We ran ωB97M-V/SMD//B3LYP-D4 on the second transition state for Ti–O bond cleavage in Ti(OH)3-OTi(OH)3 (TiO2 cluster model) by HBr in aqueous solution (3 further explicit waters, etchant at 1 mol/L, its parts already together, a path on which the metal first binds the new group; at this point: Ti-O breaks) and found that its partial charge on the central Ti from IAO population analysis is 1.31 e and its IAO-derived partial atomic charge on the O being displaced is -0.77 e.